DFT results

Formula & Space group & Functional & Formation energy [eV/atom] & experimental value \\
\hline
Rb$_{2}$Te & P4/nmm & DFT-PBEsol & -0.94 & - \\
Y$_{4}$AuZn & P4/mmm & OFR2 & -0.39 & - \\
Li$_{3}$PO$_{4}$ & P-43m & DFT (r2SCAN) & -2.45 & Li3PO4 (phase not stated): formation enthalpy = -2095.8 kJ/mol (298.15 K) \\
Y$_{2}$AgAu$_{3}$In$_{2}$ & P-4m2 & TM & -0.62 & - \\